fluorite-structured BaF2 (111) covered by Zr (0001) was studied in r2SCAN+rVV10, where its interfacial separation equals 2.05 angstrom. Within r2SCAN+rVV10, Cmcm Gd3NbO7 (010) grown on Pca2_1 ZrO2 (100) is found to have an ideal work of separation (W_sep) of 1.92 J/m2, a minimum atom–atom distance between film and substrate of 2.09 angstrom and an interface dipole barrier of 0.09 eV. Within r2SCAN with HSE06 band edges, a Ca3Au gate on SiO2 (remark: a learned potential made the glass; doubtful) is found to have a Schottky barrier Φ_p of 6.073 eV. Within r2SCAN+rVV10, I4/mcm Mo2B(101) on P6/mmm NbB2(10-11) is found to have an ideal work of separation (W_sep) of 4.34 J/m2, a minimum atom–atom distance between film and substrate of 2.17 angstrom and a contact potential V_c of -0.33 eV.